Simulation summary

When N substituting for C (5-fold site) in CsNaC2 [Pbcm] (1 in 16) is calculated with DFT-PBEsol (remark: doubtful: the cell isn't fully relaxed), the total spin moment per cell is 0.110 μ_B and the largest on-site spin moment is 0.006 μ_B. We ran AM05 on Ti4O5 [I4/m] and found that its DOS within ~0.4 eV of E_F is 0.478 states/eV per atom. We ran OFR2 on Pt_Pd in Al9Pd2Ba [P6/mmm] (substitution level 1/4) (remark: doubtful: it includes the strain energy of another functional's geometry) and found that its substitution energy is -0.7 eV. We ran hybrid DFT (HSE06) on Ir4Ru(1 1 0) [I4/m] (12.8 Å thin film) and found that its DOS within ~0.2 eV of E_F is 0.773 states/eV per atom.